First-principles data

Q: What does LDA give for an arsenic-for-tellurium substitution (site 2 of 2) in ordered MoS0.5SeTe0.5 (space group P3m1) (1 in 6) (remark: doubtful: it includes the strain energy of another functional's geometry)?
A: The substitution energy E_sub is 0.1 eV.